Simulation summary

Task: estimate the r2SCAN meta-GGA result for an O atom (bonded to 2 In and 2 Zn; 3.39 Å from the defect) at an O vacancy (charge 0; the missing O was bonded to 2 In and 1 Ga; nearest metals In at 1.9 Å, In at 2.0 Å, Ga at 2.9 Å, Zn at 3.9 Å and Zn at 4.0 Å) in a-InGaZnO4 at a low density of 5.53 g/cm³ (remark: not checked against measurements; a learned potential made the glass; with the core hole its sign may differ).
Answer: O 1s BE shift (initial state only) vs. mean O BE of the defect-free film -0.23 eV and O 1s binding energy shift in the initial-state approximation, relative to the same atom without the defect -0.05 eV

Q: What does RPBE ΔSCF on r2SCAN+rVV10 geometries give for a Zr atom (bonded to 4 N, and to O and Ir of the surface) of intact adsorbed Zr(NMe2)4 on Ir(111) surface with a 1/4 ML (2×2) oxygen overlayer in fcc hollow sites (coverage 0.98 per nm²) (remark: not checked against measurements; less sure for a transition metal in a compound)?
A: The core-level Zr 3d5/2 binding-energy shift (relative to Zr bonded to 4 N in gaseous Zr(NMe2)4, after adding the adsorbate-free surface's work function) is 0.48 eV.

Task: estimate the PBE0-D3(BJ)/SMD//B3LYP-D4 result for HF-induced Si–H bond rupture in SiHF2-H in aqueous media (3 further explicit waters, etchant at 1 mol/L, associative path) (remark: this method missed its lab check).
Answer: ΔG(separated reactants → reactant complex) at 25 °C 25.3 kJ mol⁻¹, Gibbs activation energy ΔG‡ of TS1 measured from the separate reactants (2 H transfers with formation of the Si-F bond, 25 °C) 27.6 kJ mol⁻¹, ΔG_IM relative to the sum of the isolated reactants (adduct intermediate, T = 25 °C) 9.4 kJ mol⁻¹, ΔG(TS2, Si–H cleavage + H transfer) vs. separated reactants at 25 °C 50.5 kJ mol⁻¹ and relative free energy of the product complex (PC) at 25 °C, with the sum of the isolated reactants set to zero -69.9 kJ mol⁻¹

Q: What does PBE0-D3(BJ)//ωB97X-D3(BJ) give for the gas-phase dissociative ionization e⁻ + BMe3 → BMe2⁺ + CH3 + 2 e⁻ (remark: not checked against measurements)?
A: The thermochemical threshold at 0 K is 10.37 eV.